Task: estimate the r2SCAN result for the (100) surface of PdPb2 (space group I4/mcm).
Answer: work function Φ 3.88 eV